According to PBEsol, the neutral Zn_Nb defect in Nb-Zn-Ga compound NbZn2Ga [No. 123] (32 atoms/cell) has a DOS within ~0.4 eV of EF of 0.277 states/eV per atom.

At the HSE06 level, the neutral As_i defect in In5GaAs5Sb [No. 8] (relative to the pure elements, supercell of 36 atoms) (remark: doubtful: it includes the strain energy of another functional's geometry) shows a defect formation energy of 2.66 eV.

According to r2SCAN+D4, Ba2Sr2P2O(100) [No. 139] (film 7.2 angstroms in thickness) has a work function φ of 2.52 eV.

According to r²SCAN, the Ca-Mg-Al compound CaMg5Al2 [No. 12] has an average volume per atom of 23.1 Å³ per atom.

At the HSE12 level, the (110) surface of TiNb [P4/mmm] (14.5 Å film) (remark: doubtful: it includes the strain energy of another functional's geometry) shows a surface energy per unit area of 2.29 J m-2.

According to PBEsol, the (110) face of Sc-Au-Ag compound ScAuAg [No. 107] (film 7.4 angstroms in thickness) has a work function φ of 4.18 eV.

At the MACE-MPA-0 (machine-learned potential) level, the (101) face of Sr-Sc-In compound SrSc2In3 [No. 123] (film 6.9 angstroms in thickness) shows a surface energy per unit area of 0.91 J m-2.

According to HSE06, the (001) face of Ag-In compound Ag8In [No. 139] (film 4.1 angstroms in thickness) (remark: doubtful) has a DOS within ~0.2 eV of EF of 0.287 states/eV per atom.

According to PBEsol, the neutral V_Ga defect (site 2 of 5) in gallium aluminum antimonide Ga7AlSb8 [No. 25] (relative to the pure elements, supercell of 32 atoms) has a defect formation energy of 1.94 eV.

At the LAK level, the (111) surface of Cs2PoI6 [Fm-3m] (6.8 Å film) shows a calculated electronic band gap of 2.46 eV.

According to r²SCAN, the (010) face of tantalum titanium carbide Ta2Ti3C5 [No. 71] (film 6.5 angstroms in thickness) has a surface energy per unit area of 1.75 J m-2.

According to OFR2, the Hf_Zr defect in potassium zirconium tantalum oxide K2ZrTaO6 [No. 225] (1 in every 4 substituted) (remark: doubtful: it includes the strain energy of another functional's geometry) has a substitution energy of -0.43 eV.

At the r²SCAN level, Ti3Rh2Pt2 [C2/m] shows a shortest nearest-neighbor distance of 2.567 Å.

According to HSE06, the Ca-Mg-Au compound Ca3Mg2Au3 [No. 193] has a DOS within ~0.4 eV of EF of 0.462 states/eV per atom.

At the r²SCAN level, LaRhNiSnSb [P4/nmm] shows a DOS within ~0.4 eV of EF of 0.562 states/eV per atom.

At the r²SCAN level, the neutral C_S defect in LiCNS [No. 62] (relative to the pure elements, supercell of 32 atoms) shows a defect formation energy of 4.38 eV.